Calculated properties

| Formula | Symmetry | Functional | Density ρ [g/cc] |
|---|---|---|---|
| KBaPbF5 | P3m1 | r2SCAN+U | 4.88 |